When Hg2Cd3S2Te3 (Imm2) is calculated with r2SCAN (remark: doubtful: the gap is so narrow that the bands may be inverted), the hole eff. mass (directional harmonic avg.) is 0.090 m_e.